crystal; symmetry; system; theory; density of states within about 0.4 eV of the Fermi energy [states/eV per atom]
calcium titanium rhodium arsenide Ca2TiRh4As3; P-4m2; -; PBEsol; 0.591
O6PtRa2Sr; Fm-3m; radium-site yttrium, substitution level 1/8; BEEF-vdW; 0.676
AgCu2SbSe4; I-42m; Sn atom occupying a Sb lattice site (Sn_Sb), 1 in every 4 substituted; r2SCAN; 0.341
La3RhAl3Ge2; P31m; neutral N interstitial, 27-atom cell; BEEF-vdW; 0.479